Formula & Space group & Functional & Volume per atom [Å3/atom] \\
\hline
Hg3B2H8Te2 & #199 & r²SCAN+rVV10 & 16 \\
V2CrO3F3 & #31 & r²SCAN+U & 11 \\